Calculated properties

Within r2SCAN+rVV10, a neutral Ta-on-Mo antisite (site 1 of 2) in TaWMo2S8 (Pmm2) (24-atom cell) is found to have a density of electronic states g(E) within roughly 0.4 eV on either side of the Fermi level of 0.285 states/eV per atom.
Within DFT (r2SCAN), monoclinic In₃AsP₂ (#9) is found to have an average distance from In to its 4 nearest neighbors of 2.587 Å.
hexagonal CoAg (#187) was studied in DFT (LDA), where its density of electronic states g(E) within roughly 0.2 eV on either side of the Fermi level equals 1.341 states/eV per atom, its average vF equals 2.698 10⁵ m/s, its near-EF spin polarization equals -76.39 % and its maximum atom-resolved spin moment equals 1.659 μB.
Within rev-vdW-DF2, a sheet of 4Hc-tantalum(IV) selenide (#186) (2 monolayers) is found to have a density of electronic states g(E) within roughly 0.2 eV on either side of the Fermi level of 0.786 states/eV per atom.
Within DFT (PBE), orthorhombic GeSnSi₂O₈ (#71) is found to have an electron effective mass of 0.29 m0.
Within DFT (r2SCAN), a sheet of trigonal HfTe₂ (hafnium(IV) telluride) (#164) (4 monolayers) is found to have a WF of 4.85 eV.
Within DFT (PBEsol), a neutral Zn-on-Sn antisite in ZnSnN2 (P-6m2) (32-atom cell) is found to have an average outward relaxation of the first-neighbor shell around the defect of 0.031 Å and a maximum host-atom displacement of 0.145 Å.
A neutral B vacancy (V_B) in a sheet of Al₂BN₃ (24-atom supercell) was studied in DFT (PBEsol), where its total spin magnetic moment of the cell equals 3 μB and its maximum atom-resolved spin moment equals 0.616 μB.